First-principles data

GaInNAs in #6 / r2SCAN meta-GGA (remark: doubtful: it includes the strain energy of another functional's geometry) / energy of mixing from In2NAs and Ga2NAs in the Pmn21 structure 8.135 meV/atom